NbIrGa₅ [P4/mmm] was studied in LAK, where its atomic volume equals 17.0 Å3/atom. A15 Nb3Al [Pm-3n] was studied in LDA, where its atomic volume equals 16.7 Å3/atom.